DFT results

According to ωB97M-V//ωB97X-D3(BJ), the gas-phase unimolecular decomposition of the MoO2F2 cation to MoOF2 + O⁺ (remark: not checked against measurements) has an energy of dissociation at 0 K of 7.75 eV.

At the ωB97M-V//ωB97X-D3(BJ) level, the gas-phase dissociation GeHBr2⁺ → GeHBr⁺ + Br (remark: not checked against measurements) shows an energy of dissociation at 0 K of 3.16 eV.